DFT results

Within r2SCAN, the (010) Ba2Zn2PAsO surface [Cm, monoclinic] (film 10.1 angstroms in thickness) is found to have an electron affinity of 2.6 eV.

A Hg_Ga center (site 1 of 3) in Sr2NiZn3Ga4 [C222, orthorhombic] (1 in every 12 substituted) was studied in PET-OMAD-S (machine-learned potential), where its substitution energy E_sub equals 0.2 eV.

Within BEEF-vdW, CsRb3F8 [Immm, orthorhombic] (remark: doubtful: it includes the strain energy of another functional's geometry) is found to have an alloy formation enthalpy from the I4/mmm parent compounds CsF2 and RbF2 of 4.048 meV per atom.

Within PBEsol, a Nb_Ti× center in Ti2NbSi2 [P4/mbm, tetragonal] (30-site supercell, all Δμ = 0 relative to the elemental phases) is found to have an E_f of 0.2 eV.